At the DD-RSH-CAM level, Hf on In's site in zinc-blende InSb (F-43m) shows a d_NN(Hf–Sb) at q = +1 of 2.82 Å and a Hf off-site displacement, q = +1 of 0.11 Å.